r2SCAN meta-GGA gives K2SnI6 in #14 a density ρ of 4.146 g cm⁻³, a ⟨d_NN⟩ of 3.043 Å, an a-axis lattice constant of 8.044 Å, a lattice parameter b of 8.369 Å, a lattice constant c of 13.89 Å and a conventional-cell β of 124.8 degrees. r2SCAN meta-GGA predicts that Cr3Re4 in I4/mmm has a density ρ of 16.07 g cm⁻³, a ⟨d_NN⟩ of 2.537 Å, an a-axis lattice constant of 2.960 Å, a lattice constant c of 21.26 Å and a Re-site bond length averaged over the 14 nearest neighbours of 2.779 Å. DFT (PBEsol) gives Hf4MoSi3C8 in #156 a density ρ of 7.769 g cm⁻³, a ⟨d_NN⟩ of 2.000 Å, an a-axis lattice constant of 3.297 Å and a Hf-site bond length averaged over the 4 nearest neighbours of 2.118 Å. HSE06+D3 predicts that Ga2Te2ClBr in #8 has a density ρ of 4.169 g cm⁻³, a ⟨d_NN⟩ of 2.368 Å, an a-axis lattice constant of 15.22 Å, a lattice parameter b of 4.086 Å, a lattice constant c of 6.547 Å and a conventional-cell β of 93.89 degrees. HSE06 hybrid DFT gives ZrTa3O6 in #148 a density ρ of 8.698 g cm⁻³, a ⟨d_NN⟩ of 2.047 Å, an a-axis lattice constant of 8.150 Å, a lattice constant c of 14.54 Å and a Ta-site bond length averaged over the 5 nearest neighbours of 2.135 Å. r2SCAN meta-GGA predicts that Ti3ZrBi2P2 in #156 has a density ρ of 7.574 g cm⁻³, a ⟨d_NN⟩ of 2.588 Å, an a-axis lattice constant of 3.725 Å, a lattice constant c of 13.04 Å and a Ti-site bond length averaged over the 3 nearest neighbours of 2.464 Å. r2SCAN meta-GGA gives Sc3CuGa3Ge2 in #189 a density ρ of 5.934 g cm⁻³, a ⟨d_NN⟩ of 2.613 Å, an a-axis lattice constant of 6.747 Å, a lattice constant c of 3.924 Å and a Cu-site bond length averaged over the 9 nearest neighbours of 2.594 Å. HSE06 hybrid DFT gives RbICl2 in #194 a density ρ of 2.458 g cm⁻³, a ⟨d_NN⟩ of 2.749 Å, an a-axis lattice constant of 5.336 Å, a lattice constant c of 15.52 Å and a Rb-site bond length averaged over the 6 nearest neighbours of 3.357 Å. r2SCAN meta-GGA predicts that Ir2Pb5 in #15 has a density ρ of 13.69 g cm⁻³, a ⟨d_NN⟩ of 2.780 Å, an a-axis lattice constant of 15.13 Å, a lattice parameter b of 6.717 Å, a lattice constant c of 6.953 Å and a conventional-cell β of 102.8 degrees. DFT (PBEsol) predicts that MgTe in F-43m has a density ρ of 3.785 g cm⁻³, a ⟨d_NN⟩ of 2.787 Å, an a-axis lattice constant of 6.436 Å and a Mg-site bond length averaged over the 4 nearest neighbours of 2.787 Å. Experiment gives it a = 6.42 Å (zincblende). Experiment gives MgTe (wurtzite, P63mc) a density of 3.85 g/cm³. r2SCAN meta-GGA gives Ca4As2BrI in #166 a density ρ of 3.604 g cm⁻³, a ⟨d_NN⟩ of 3.010 Å, an a-axis lattice constant of 4.355 Å, a lattice constant c of 43.52 Å and an As-site bond length averaged over the 6 nearest neighbours of 2.906 Å. r2SCAN meta-GGA gives TaZrC2 in #12 a density ρ of 10.23 g cm⁻³, a ⟨d_NN⟩ of 2.248 Å, an a-axis lattice constant of 10.74 Å, a lattice parameter b of 3.239 Å, a lattice constant c of 9.158 Å and a conventional-cell β of 115.1 degrees. DFT (PBEsol) gives Ca3Ga in #123 a density ρ of 2.486 g cm⁻³, a ⟨d_NN⟩ of 3.272 Å, an a-axis lattice constant of 3.682 Å, a lattice constant c of 9.359 Å and an average distance from the Ca site to its first coordination shell of 3.658 Å. DFT (PBEsol) predicts that LiMgPdPb in #216 has a density ρ of 8.078 g cm⁻³, a ⟨d_NN⟩ of 2.845 Å, an a-axis lattice constant of 6.570 Å and a Pd-site bond length averaged over the 8 nearest neighbours of 2.845 Å. DFT (PBEsol) gives Zn2GaSn in #51 a density ρ of 7.218 g cm⁻³, a ⟨d_NN⟩ of 2.778 Å, an a-axis lattice constant of 4.233 Å, a lattice parameter b of 4.182 Å, a lattice constant c of 8.296 Å and a Sn-site bond length averaged over the 12 nearest neighbours of 3.085 Å. DFT (PBEsol) predicts that RuNiPtAl in #216 has a density ρ of 11.89 g cm⁻³, a ⟨d_NN⟩ of 2.587 Å, an a-axis lattice constant of 5.974 Å and a Ni-site bond length averaged over the 8 nearest neighbours of 2.587 Å.